Simulation summary

When Ge₃Si₃N₈ (R3, no. 146) (-2.4% uniaxial strain parallel to [0001]) is calculated with GGA-PBEsol (remark: doubtful), the hole effective mass (harmonic mean over directions) is 1.314 mₑ and the energy difference ΔE with respect to the unstrained lattice is 8.192 meV/atom.
We ran GGA-PBE on β-silicon nitride and found that its hole effective mass (harmonic mean over directions) is 1.049 mₑ.